Calculated properties

Q: What does transition-state theory on rev-vdW-DF2//r²SCAN+rVV10 give for the reaction O-H* + hexyne → O-(hexyne·H)* (with one of the surface's O pulled off it and onto the C; hexyne = 3-hexyne) on Cu₂O(100) with 5.6×10¹⁴ cm⁻² bridging OH (copper native oxide model) (1.43 nm² slab cell, gas phase at 10 Pa) (remark: this method missed its lab check on sticking probabilities; a lower path may exist)?
A: The log10 of the site-normalized net reaction rate in s⁻¹ at 150 °C, with competing channels neglected is -9.9, the log10 of the site-normalized net reaction rate in s⁻¹ at 250 °C, with competing channels neglected is -8.2, the log10 of the site-normalized net reaction rate in s⁻¹ at 350 °C, with competing channels neglected is -7.1 and the log10 of the site-normalized net reaction rate in s⁻¹ at 450 °C, with competing channels neglected is -6.4.

Q: What does transition-state theory on HSE06-D3(BJ)//r²SCAN+rVV10 give for the reaction O-H* + HfCl4 → O-HfCl3* + HCl at a full inhibitor layer of (dimethylamino)dimethyl(3,3,3-trifluoropropyl)silane (bound by SiMe2(C2H4CF3)(NMe2) + H* → SiC5H10F3* + C2H7N; 2.1 per nm²) on a-SiO₂ (4.1 OH/nm²) (1.45 nm² slab cell, gas phase at 10 Pa) (remark: not checked against measurements; one patch of a glass that a learned potential made; the slab has a lower form; with estimated vibrations)?
A: The log10 of the site-normalized net reaction rate in s⁻¹ at 150 °C, with competing channels neglected is -3.4, the log10 of the site-normalized net reaction rate in s⁻¹ at 250 °C, with competing channels neglected is -2.8 and the log10 of the site-normalized net reaction rate in s⁻¹ at 350 °C, with competing channels neglected is -2.4.